Computed values

[transition-state theory on optB88-vdW//r²SCAN+rVV10] amorphous SiO2 with a methylated surface, used as a model of SiOCH, having 2.8 Si-CH3 and 1.4 OH per square nanometer, reaction [C4H12NSi]* + CoCp(CO)2 → [C4H12NSi]Co(C5H5)(CO)* + CO (CoCp(CO)2 = dicarbonyl(cyclopentadienyl)cobalt) at a full inhibitor layer of bis(dimethylamino)dimethylsilane (bound by SiMe2(NMe2)2 + H* → SiC4H12N* + C2H7N; 0.7 per nm²), lateral cell area 1.45 nm², under 10 Pa of gas (remark: not checked against measurements; one patch of a glass that a learned potential made; the slab may have a lower form; with estimated vibrations): Arrhenius activation energy of the reaction from the adsorbed state (250 °C) = 1.75 eV, log10 of the rate constant of the reaction from the adsorbed state in s⁻¹ (250 °C) = -4.6, log10 of the reverse rate constant in s⁻¹ (250 °C) = 12.0, log10 of the reaction probability per collision (250 °C) = -15.7